First-principles data

Calculations on Co3Pt3Cu2 (R3m) with PBE yield a net moment of 0.77 μB/atom.

Calculations on VHfCN (P4/mmm) (on the lattice of TiHfCN) with PBE (remark: doubtful) yield a net moment of 0.09 μB/atom.

Calculations on Ba3MnTaO7 (Aea2) with r²SCAN yield a net moment of 0.33 μB/atom.

Calculations on the tantalum chromium nitride Ta<sub>3</sub>Cr<sub>3</sub>N<sub>4</sub> (P4mm) (on the lattice of Ta3W3N4) with PBEsol (remark: doubtful) yield a net moment of 0.11 μB/atom.

With HSE06, we obtain for the barium manganese antimonide BaMnSb<sub>2</sub> (I4/mmm) (-0.75% uniaxial strain along [110]) a net moment of 0.00 μB/atom.

With PBE+U, we obtain for Fe<sub>2</sub>Mn<sub>2</sub>O<sub>9</sub>Sb<sub>2</sub> (P2<sub>1</sub>/c) a net moment of 0.00 μB/atom.

With HSE03, we obtain for InNi<sub>2</sub>O<sub>6</sub>Sb (R3) (+1% biaxial strain in the (0001) plane) a net moment of 0.00 μB/atom.

Calculations on Zr3V2N5 (Immm) with PBEsol yield a net moment of 0.25 μB/atom.

With PBEsol, we obtain for GeRu<sub>4</sub>Si (P-6m2) a net moment of 0.19 μB/atom.

Calculations on hexagonal Gd2O2S (P-3m1) (on the lattice of Nd2O2S) with PBEsol yield a net moment of 2.80 μB/atom.

With r²SCAN, we obtain for Cr<sub>2</sub>SeTe (Amm2) (-2.25% biaxial strain in the (100) plane) a net moment of 0.00 μB/atom.

Calculations on CHg<sub>2</sub>Mn<sub>6</sub>N (P4/mmm) with LDA yield a net moment of 1.70 μB/atom.

Calculations on intermetallic Ti<sub>2</sub>Ta<sub>2</sub>Ru<sub>5</sub>Ni (P4mm) with PBEsol yield a net moment of 0.06 μB/atom.

With PBE+U, we obtain for intermetallic Gd<sub>8</sub>CoHg<sub>3</sub> (P6<sub>3</sub>mc) a net moment of 4.92 μB/atom.

With r²SCAN, we obtain for KMn2F7 (Cmmm) a net moment of 0.00 μB/atom.

With PBE+U, we obtain for Co<sub>4</sub>Eu<sub>2</sub>GeSi<sub>3</sub> (P4mm) a net moment of 1.42 μB/atom.